DFT results

Calculations on Hg2ZnSTe2 (space group P3m1) with Stillinger-Weber (force field) yield a bulk modulus of 51 GPa.

Calculations on CuAgGeS3 (space group P1) with LDA+U (remark: doubtful: it includes the strain energy of another functional's geometry) yield an energy relative to the composition-weighted average of Cu2GeS3 and Ag2GeS3 in their Cc forms of 4.226 meV per atom.

Calculations on a sheet of Bi5SbSe3Te6 (space group Cm) (2 layers) with HSE06+D3(BJ) yield a theoretical direct gap Eg,dir of 0.877 eV.

Calculations on a neutral missing Zr atom (site 3 of 4) in HfZr4NbN6 (space group P3m1) (36-atom cell, from the pure elements) with DFT-r2SCAN yield a formation energy E_f of 2.04 eV.

Calculations on the (100) Fe2Ir5Ni2 surface (space group C2/m) (10.5 Å film) with DFT (LDA) (remark: not the ground state) yield a total magnetic moment per atom of 0.72 μ_B/atom.

Calculations on Sc substituting for Zr in ZrRuNiIn (space group F-43m) (1 in 8) with DFT-r2SCAN yield a length of lattice vector a of 6.374 Å, an average distance from the impurity site to the 8 nearest atoms of 2.769 Å and a volume change per atom of -0.331 %.

Calculations on the (110) HfPdZn2 surface (space group F-43m) (4.4 Å film) with DFT-PBEsol yield a work function φ of 4.39 eV.

With r2SCAN+D3(BJ)-ATM, we obtain for the (010) surface of Ba5Bi2O2 (space group C2/m) (11.1 Å film) an ionization potential (IP) of 2.30 eV.

With DFT-PBEsol, we obtain for the (11-20) Ga3B2P3Sb2 surface (space group R3m) (3.8 Å film) an ionization potential (IP) of 5.16 eV.

Calculations on Ag2SiSTe2 (space group Cmc21) with DFT-HSE06 yield an E_f of -0.22 eV atom⁻¹.

Calculations on a Cu atom occupying an Ir lattice site in Mo2Ir3Rh3 (space group P-6m2) (1 in 9) with r2SCAN+rVV10 yield a substitutional energy of 1.07 eV.

With DFT-PBEsol, we obtain for the (001) YbNiGa surface (space group Pnma) (14.7 Å film) a N(E) within ~0.2 eV of EF of 1.546 states/eV per atom.